* ordered In0.5Ga0.125Al0.375Sb (space group Fmm2), neutral antisite In on the Al sublattice (In_Al) (site 1 of 2), 32-atom cell, from the pure elements: HSE06 (remark: doubtful: it includes the strain energy of another functional's geometry) energy of formation 0.10 eV
* Cd4Zn3S6Se (space group R3m), neutral S vacancy defect (Vac_S) (site 5 of 6), 42-atom cell, from the pure elements: PET-OMat-S (machine-learned potential) energy of formation 3.58 eV
* Mg5LaY2 (space group I4/mmm), neutral B interstitial, 40-atom cell, from the pure elements: PBEsol energy of formation 0.37 eV
* Sc4Rh2PdZn (space group R-3m), neutral Pd-on-Rh antisite, 32-atom cell, from the pure elements: PBEsol energy of formation 0.11 eV
* Cu2MoSe4 (space group I-42m), neutral Cu vacancy defect (Vac_Cu), 35-atom cell, from the pure elements: r2SCAN+rVV10 energy of formation 1.40 eV
* TaMoS2Se2 (space group P3m1), neutral native Mo interstitial (Mo_i), 36-atom cell, from the pure elements: rVV10 (remark: doubtful: the cells may differ in a second way, such as a distortion that only some of them made, so their differences needn't come from the stated change) energy of formation 2.58 eV
* CaTiO3 (space group Imma), neutral Ti vacancy defect (Vac_Ti), 40-atom cell, from the pure elements: PBEsol energy of formation 15.66 eV
* ZrI2Cl (space group Amm2), neutral I vacancy defect (Vac_I) (site 3 of 3), 32-atom cell, from the pure elements: HSE06+D3(BJ) (remark: doubtful: it includes the strain energy of another functional's geometry) energy of formation 4.02 eV